PBE+D3(BJ) gives a free-standing 2D crystal of InSbSe3 (R3m) (2 layers) a cleavage energy Ecl of 0.4 J m-2.